Computed values

Ba2CaO3 (barium calcium oxide) (space group P-3m1, No. 164) | HSE06 | computed minimum direct band gap: 3.80 eV | computed band-gap energy (incl. SOC): 3.64 eV
Ni-Cu-Zn compound Ni2CuZn8 (space group C2/m, No. 12) | r2SCAN | ε′(633 nm): -6.9 | dielectric loss factor ε″ at 633 nm wavelength: 22
Sr-Pt-Bi compound Sr4Pt2Bi5 (space group P2/m, No. 10) | r2SCAN+rVV10 | Pt 5d electron count per atom (filled states): 9.3 | Pt 5d-band center vs. E_F (occupied states): -2.85 eV | Bi 6s electron count per atom (filled states): 1.8 | Bi 6s-band center vs. E_F (occupied states): -10.87 eV | Bi 6p electron count per atom (filled states): 3.9 | Bi 6p-band center vs. E_F (occupied states): -2.37 eV
Cs4UCl7 (cesium uranium chloride) (space group C2/m, No. 12) | r2SCAN+U | U–Cl nearest-neighbor distance: 2.73 Å | Cs–Cl nearest-neighbor distance: 3.37 Å